Computed values

Formula, Symmetry, Case, Theory, Remark, Substitutional energy [eV]
Fe3O4, Fd-3m, "bromine on the iron site (4-fold site), 1 out of 12", DFT (PBEsol), -, 3.6
TiV5W2, I4/mmm, "hafnium on the titanium site, 1 out of 4", hybrid DFT (HSE06), -, 0.8
Sc3Zn9Al2, C2/m, "lutetium on the scandium site (12-fold site), 1 out of 6", PET-MAD-S 1.6 (machine-learned potential), -, -0.1
Au, Im-3m, "scandium on a lattice site, 1 out of 32", DFT (r2SCAN), doubtful, -2.5
ScTiNi, P-62m, "niobium on the scandium site, 1 out of 9", SevenNet-0 (machine-learned potential), -, 0.5
ordered In2.5Al0.5N2As, P3m1, "lead on the indium site (site 1 of 5), 1 out of 15", r2SCAN+SOC, doubtful: it includes the strain energy of another functional's geometry, 1.0
δ-Pd2Al3, P-3m1, "silicon on the palladium site, 1 out of 18", r2SCAN+SOC, -, 2.6
hexagonal CdSe, -, "copper on the cadmium site, 1 out of 18", DFT (r2SCAN), -, 1.8
BeZn3Te4, P-43m, "selenium on the tellurium site, 1 out of 16", SCAN+rVV10, doubtful: it includes the strain energy of another functional's geometry, -0.6
Mg5ZnO6, P-3m1, "mercury on the zinc site, 1 out of 4", MACE-MPA-0 (machine-learned potential), -, 3.5
YScO2, R-3m, "Bi substituting for Sc, 1 in 7", r2SCAN+rVV10, doubtful, 1.1
Pd7GaAs2Te2, I4/mmm, "Se substituting for Te, 1 in 4", PET-OMat-S (machine-learned potential), -, 0.3